Calculated properties

At the r²SCAN level, the (100) surface of CaBe2N2 (I4/mcm) (11.1 Å film) shows a surface energy of 2.59 J/m².
At the r2SCAN+SOC level, the (001) surface of Rh4InSn6 (I-42m) (slab thickness = 9.7 Å) shows a work function of 4.70 eV.
At the r²SCAN level, the (10-11) surface of Rh2AgSn4 (R-3m) (7.3 Å film) shows a density of states within about 0.2 eV of the Fermi level of 0.491 states/eV per atom.
At the HSE06+BSE level, AlSeCl (P3m1) shows a refractive index at 589 nm with excitons of 2.226.
According to r²SCAN, a (0001) film of Fe2Al (about 10 Å thick ({111} on the underlying cubic axes), with Mn for the outermost Fe) has a magnetic moment of 1.75 μB per atom.
At the mBEEF level, As on the O site (As_O) (next to 1 Ti) in Ruddlesden-Popper Sr2TiO4 (site fraction 1/20) shows a net spin moment of the cell of 1 μB and a largest spin moment on one atom of 0.365 μB.
According to r2SCAN+D3(BJ), AsSeCl (P21/m) has a calculated band gap of 1.11 eV.
According to GGA-PBEsol, the (110) surface of Fe3Co2 (P4/mmm) (slab thickness = 7.9 Å) has a density of states within about 0.2 eV of the Fermi level of 0.733 states/eV per atom, a spin polarisation near the Fermi level of -54.05 % and a largest spin moment on one atom of 2.869 μB.
At the HISS level, Cd on the Mg site (Cd_Mg) in MgIn7 (Fm-3m) (site fraction 1/4) (remark: doubtful) shows a density of states within about 0.4 eV of the Fermi level of 0.456 states/eV per atom.
According to GGA-PBEsol, the (11-20) surface of CsO3Cl (R3m) (slab thickness = 9.5 Å) has an ionization energy of 6.41 eV.
According to HSE, O substituting for N in r-BN (R3m) (1 in 32) (remark: doubtful: it includes the strain energy of another functional's geometry) has a substitution energy of 2.08 eV.
At the r²SCAN level, ThPbI5Br (Cc) shows a formation energy of -1.40 eV per atom.
At the vdW-DF3-opt1 level, the (110) surface of CuInSn2 (P4/mmm) (slab thickness = 11.3 Å) (remark: doubtful: it includes the strain energy of another functional's geometry) shows a surface energy of 0.52 J/m².
According to r2SCAN+SOC, ordered Hf0.2Ti0.8C (C2/m) has a density of states within about 0.4 eV of the Fermi level of 0.137 states/eV per atom.
According to HSE, In2Ga13Al9N15P9 (P31m) (far configuration) (remark: doubtful: it includes the strain energy of another functional's geometry) has an interaction energy of the pair (negative for attraction) of -1.154 eV.
According to HSE, the (11-20) surface of CsAuF6 (R-3m) (8.1 Å film) has an ionization energy of 10.46 eV.
At the HISS level, La5Rh2Au (Fmmm) shows a density of states within about 0.4 eV of the Fermi level of 0.871 states/eV per atom.
According to HSE, YCuS2 (Pnma) has a calculated widest gap near the Fermi level of 2.689 eV and a calculated gap between filled and empty levels of 2.689 eV.
According to r²SCAN, Cd on the Si site (Cd_Si) in Cr3Si-type Mo3Si (12.5% Cd-doped) has a lattice constant a of 4.907 Å, a mean distance from the doped site to its 12 nearest neighbours of 2.804 Å and a change in volume per atom of 1.375 %.
At the HSE level, Al3N2As (I-4m2) (-0.75% biaxial strain in the (001) plane, indexed on the ordered cell) shows a density of states within about 0.4 eV of the Fermi level of 0.049 states/eV per atom.
At the GGA-PBEsol level, the (11-20) surface of RbAuTe (P63/mmc) (7.0 Å film) shows a surface energy of 0.25 J/m².
At the r2SCAN+D3(BJ) level, a 2D sheet of In6TeS3Se2 (Cm) (1 ML) shows a cleavage energy of 0.25 J/m².
According to GGA-PBEsol, the (100) surface of SrYGa4 (I-4m2) (slab thickness = 6.3 Å) has a work function of 3.63 eV.
At the r²SCAN level, the (100) surface of GdCr2Si2 (I4/mmm) (3.8 Å film) (remark: doubtful) shows a work function of 3.91 eV.